First-principles data

The reaction Al(CH3)3(g) → Al(CH3)2* + CH3* (dissociative adsorption) at the two atoms of one dimer (bare As and bare As) on clean GaAs(001) with the c(4×4)β reconstruction (site: central dimer of a block, cell area: 1.28 nm²) was studied in r²SCAN+rVV10, where its d(Al–As) at the TS (bond formed) equals 4.08 Å, its d(C–As) at the TS (bond formed) equals 2.13 Å, its d(Al–C) at the TS (bond cleaved) equals 2.45 Å and its lower bound on the imaginary vibrational wavenumber of the transition state equals 88 1/cm.